Calculated properties

With PET-OMAD-S (machine-learned potential), we obtain for La2AgSi (space group Fm-3m) a shear modulus (Hill average) of 11.10 GPa, a Young's modulus (Hill average) of 31.47 GPa, an elastic constant C11 of 69.47 GPa, an elastic constant C12 of 60.14 GPa, an elastic constant C44 of 19.59 GPa and a Poisson's ratio (Hill average) of 0.417. With DFT (PBEsol), we obtain for Rb3RhH6 (space group Fm-3m, cubic) a shear modulus (Hill average) of 15.01 GPa, a Young's modulus (Hill average) of 37.50 GPa, an elastic constant C11 of 51.45 GPa, an elastic constant C12 of 11.66 GPa and an elastic constant C44 of 12.41 GPa.